compound  space group  case  method  result
Zn2SnSiO6  #146  +3% biaxial strain parallel to (11-20), zero out-of-plane strain  DFT (PBEsol)  theoretical Eg 1.4 eV
LuInO3  #194  -  HSE03  theoretical minimum direct band gap 3.394 eV